Simulation summary

Crystal & Case & Theory & Remark & Isotropic ⁶⁹Ga hyperfine coupling a [MHz] & Axial ⁶⁹Ga hyperfine coupling b (A∥ = a + 2b) [MHz] \\
\hline
GaN & substitutional Co on the Ga site, charge -1, spin 3/2, about C3v symmetry, nucleus: Ga with 4 N at 1.94 to 1.95 Å, 5.17 Å from the atom with the most spin & HSE06 & the isotropic part lacks core polarization & 0.54 & 0.20 \\
β-Ga$_{2}$O$_{3}$ & complex formed by a vacant Ga site and substitutional F on the O site, charge 0, spin 1, on the Ga site with 4 O at a mean 1.84 Å and the O site with 3 Ga at a mean 1.91 Å, about C1 symmetry, nucleus: Ga with 6 O at 1.92 to 2.10 Å, 1.98 Å from the atom with the most spin, mean of 2 alike & DD-PBE0 on HSE06 geometries & the isotropic part lacks core polarization & -41.5 & -0.39 \\